Hg1 O12 Pu3 Tl4 in C2/m by r2SCAN+U -> net moment 0.30 μB/atom
C$_{7}$H$_{7}$ClCoN$_{2}$O$_{4}$ in C2/c by r2SCAN+rVV10 -> net moment 0.14 μB/atom
Ce1 F6 Na2 Rb1 in R3 by r2SCAN+U -> net moment 0.10 μB/atom
F6 Mg1 Sb1 in R$\bar{3}$ by DFT-r2SCAN -> net moment 0.00 μB/atom
Fe2 Ga1 Sc8 in C2/m by DFT-r2SCAN -> net moment 0.00 μB/atom
GdScV2O8 in I-4m2 by DFT-r2SCAN -> net moment 0.58 μB/atom
C4 Fe3 O12 Tl1 in C2 by r2SCAN+U -> net moment 0.00 μB/atom
MnAgAu in I4mm by DFT-r2SCAN -> net moment 1.41 μB/atom
Ca1 Y5 in Cm by DFT-r2SCAN -> net moment 0.00 μB/atom
Gd1 O12 Sb5 in R$\bar{3}$m by DFT-r2SCAN -> net moment 0.39 μB/atom
P2 Se1 Y4 in R$\bar{3}$m by r2SCAN+rVV10 -> net moment 0.00 μB/atom
In4 La2 Y3 in P2$_{1}$/c by DFT-r2SCAN -> net moment 0.00 μB/atom
Bi1 Cr1 O6 Te1 in P$\bar{3}$1c by r2SCAN+U -> net moment 0.00 μB/atom
Cd1 Ce1 Sn2 in P4/mmm by DFT-r2SCAN -> net moment 0.00 μB/atom
Fe1 Ir3 in Pmmn by DFT-r2SCAN -> net moment 0.00 μB/atom
LaCeO2Te in I4mm by DFT-r2SCAN -> net moment 0.20 μB/atom
Cu1 Mn1 Pd1 Pt1 in F$\bar{4}$3m by DFT-r2SCAN -> net moment 0.00 μB/atom
Co4 Ga1 Mn2 Sn1 in R$\bar{3}$m by DFT-r2SCAN -> net moment 1.22 μB/atom
Ba2 Bi1 Fe1 Se5 in Pnma by r2SCAN+rVV10 -> net moment 0.00 μB/atom
Ag3 F7 Sc1 in Cm by DFT-r2SCAN -> net moment 0.09 μB/atom
Cs1 Pu1 S4 V1 in P2$_{1}$/m by r2SCAN+rVV10 -> net moment 0.86 μB/atom
Fe3 Mg1 Pd12 in P4/mmm by DFT-r2SCAN -> net moment 0.85 μB/atom
N1 Np2 O1 P1 in P3m1 by DFT-r2SCAN -> net moment 1.20 μB/atom
Hf2 Sc9 Zr1 in P4/mmm by DFT-r2SCAN -> net moment 0.00 μB/atom
Gd2 O7 V2 in P$\bar{1}$ by r2SCAN+U -> net moment 0.82 μB/atom
Al6 Fe1 Ga2 in P$\bar{6}$2m by DFT-r2SCAN -> net moment 0.00 μB/atom
Fe1 Nb1 Pt3 in C2/c by DFT-r2SCAN -> net moment 0.63 μB/atom
Ga2 Gd3 in I4/mcm by DFT-r2SCAN -> net moment 0.00 μB/atom
Eu1 I6 Sr2 in C2/m by r2SCAN+rVV10 -> net moment 0.78 μB/atom
B1 C3 Cr6 in Amm2 by DFT-r2SCAN -> net moment 0.00 μB/atom
Pa1 Rb2 S6 U1 in Fm$\bar{3}$m by r2SCAN+rVV10 -> net moment 0.00 μB/atom
Cr1 I1 O8 S2 in C2/m by r2SCAN+U -> net moment 0.00 μB/atom